Calculated properties

BaFeCr2O8 (barium iron chromium oxide) in C2/m, #12; r²SCAN+U; bulk modulus K: 46 GPa